Simulation summary

1. substrate-free Hf0.5Zr0.5O2 film 6 cation layers thick, cut parallel to the (001) plane of the tetragonal P42/nmc crystal, indexed on a 3.6 × 3.6 × 5.2 Å cell, Hf and Zr in alternate planes, at +1.5% biaxial strain, bare, held to its symmetry: r²SCAN+rVV10 (remark: not checked against measurements) σxx of the identically strained bulk (x ∥ 5.14 Å in-plane lattice vector, tensile > 0) 8.76 GPa, in-plane σ_bulk perpendicular to the 5.14 Å cell edge at the same strain (σ > 0 in tension) 8.74 GPa, absolute off-diagonal in-plane stress σxy of the equally strained bulk crystal (x ∥ 5.14 Å lattice vector) 0.03 GPa